Calculated properties

With DFT (PBEsol), we obtain for diffusion of the pair of substitutional S and a vacancy on Ti sites along the (011) twin boundary in C54 TiSi2 (a, b, c in order of increasing length) (remark: not checked against measurements; the defect's lowest form includes an antisite, and might come apart) a segregation energy from the same defect in bulk TiSi2 (negative if bound) of -0.50 eV.